Simulation summary

When BaCuBiTe3 (space group P21/m) is calculated with PET-OMat-S (machine-learned potential), the cell volume per atom is 34.6 Å³ per atom.

When MoNb4CN4 (space group P3m1) is calculated with TPSS, the N(E) within ~0.2 eV of EF is 0.235 states/eV per atom.

When Hg7Se5Te2 (space group #160) is calculated with PET-OMat-S+D3(BJ) (machine-learned potential) (remark: without LO-TO splitting), the top zone-centre optical mode is 171 cm^-1.

When Nb3MoRu2 (space group #65) is calculated with optB88-vdW (remark: doubtful: it includes the strain energy of another functional's geometry), the E_f is -0.24 eV per atom.

When GeIBr2 (space group #12) (at p = 2 GPa) is calculated with HSE06+D3, the calculated Eg^dir is 3.280 eV.

When half-Heusler TiPdGe is calculated with PBEsol, the calculated energy gap is 0.70 eV.

We ran evGW@r²SCAN on AlP (space group P42/mnm) (-1.5% uniaxial strain along [001]) and found that its calculated Eg^dir is 3.147 eV. In the lab, unstrained AlP (F-43m) shows a smallest direct gap of 3.62 eV.

We ran r2SCAN on CsAgSeF6 (space group P312) (on the lattice of CsKSeF6) and found that its avg. NN distance rNN is 2.148 Å and its mean distance between the silver site and the 6 closest atoms is 2.536 Å.

When CsRbAuF6 (space group #8) ((010) plane strained biaxially by +3%, remaining dimensions unchanged) is calculated with r2SCAN (remark: doubtful: two programs disagree under PBEsol), the minimum distance from Rb to its nearest neighbors is 2.950 Å and the d_max from Rb to its first coordination shell is 3.307 Å.

When Mg2BN2I (space group #15) is calculated with r2SCAN, the hole effective mass (harmonic mean over directions) is 1.365 m_e.

When ordered CaPd2Si0.5Ge0.5Bi (space group #38) is calculated with PBEsol, the E_f is -0.62 eV per atom.

We ran CHGNet 0.3.0 (machine-learned potential) on In6GaAs3Sb4 (space group #8) (at p = 2 GPa) (remark: doubtful: it relaxed to a cell whose proportions differ from the given one's by over 8%) and found that its cell volume per atom is 30.3 Å³ per atom.